Simulation summary

## MnB (manganese monoboride) in Cmcm, (001)-plane biaxial strain: +3%
PET-OMat-S (machine-learned potential) results
E_strained − E_unstrained: 19.86 meV atom⁻¹
mean in-plane stress (negative in compression): 12.34 GPa